Calculated properties

compound & symmetry & system & method & result \\
\hline
La2VTe4 & Pnma & - & r2SCAN+rVV10 & atomic volume 31.1 Å^3/atom \\
AgAuNb4Br4F24 & #2 & (001)-oriented surface & r2SCAN+rVV10 & γ_surf 0.12 J/m2 \\
Ba2MgIrO6 & #186 & (21-30)-oriented surface & r2SCAN & γ_surf 0.95 J/m2 \\
V2RuAu & #139 & - & r2SCAN & formation energy per atom -0.13 eV per atom \\
Co3Ga2Ge & #65 & - & r2SCAN & maximum local magnetic moment 0.76 μ_B; magnetization 0.32 T; abs((N_↑ − N_↓)/(N_↑ + N_↓)) at E_F 24 %; ferromagnetic stabilization energy relative to the lowest competing magnetic order 18 meV per magnetic atom \\
Hg3P2I2 & #166 & - & r2SCAN+rVV10 & compression modulus 46 GPa \\
LaCo2Cu3 & P6/mmm & double counting: fixed, bands: pbesol, kelvin: 600 & PBEsol+DMFT at 600 K with a fixed double counting & DMFT magnetic-ion character of the band-edge states (lesser of the two edge values, 0 if there is no gap or a broad band defines it) 0.00 % \\
LaYNiS5 & #129 & - & r2SCAN+rVV10 & atomic volume 19.7 Å^3/atom \\
K4PbO3(O2) & #2 & - & r2SCAN & density 3.72 g/cm3; decomposition energy ΔE_d (compound minus competing phases) 68 meV atom⁻¹; cohesive energy per atom 3.29 eV per atom \\
YInHfTe5 & #143 & - & r2SCAN+rVV10 & theoretical band gap 0.00 eV \\
Y3CuAs2O2 & #14 & - & r2SCAN+rVV10 & theoretical band gap 0.00 eV \\
Ba2Sb & #139 & - & r2SCAN & atomic volume 43.7 Å^3/atom \\
YAu3S3 & #13 & - & r2SCAN+rVV10 & total magnetic moment per atom 0.00 μB/atom \\
NiAl2O3(O2) & #15 & - & r2SCAN+U & theoretical E_g^dir 3.15 eV \\
Fe3Pd & #225 & - & r2SCAN & formation energy per atom 0.01 eV per atom \\
AgSc2O2(PO4) & #19 & - & r2SCAN+rVV10 & atomic volume 11.9 Å^3/atom \\
Cs4Mn3(AsF6)F9 & #59 & - & r2SCAN+U & maximum local magnetic moment 4.28 μ_B; magnetization 0.00 T; ferromagnetic stabilization energy relative to the lowest competing magnetic order -19 meV per magnetic atom \\
SrLaPt & Pmmn & - & r2SCAN+rVV10 & total magnetic moment per atom 0.00 μB/atom \\
MnRu3Si4 & #4 & - & r2SCAN & formation energy per atom -0.57 eV per atom \\
CuZn2MnInO5 & R3m & - & r2SCAN+U & formation energy per atom -1.65 eV per atom \\
CrAlSi2 & #63 & - & r2SCAN & rigidity modulus 85 GPa; Young's modulus 212 GPa \\
Li7Mn20O40 & #8 & - & r2SCAN+U & atomic volume 10.4 Å^3/atom \\
SnNbO3F & P21/c & - & G0W0 from r2SCAN, before the exciton & theoretical QP gap E_g (G₀W₀, no e–h interaction) 3.67 eV \\
Bi2Mo2O7 & Fd-3m & - & r2SCAN+rVV10 & atomic volume 13.0 Å^3/atom \\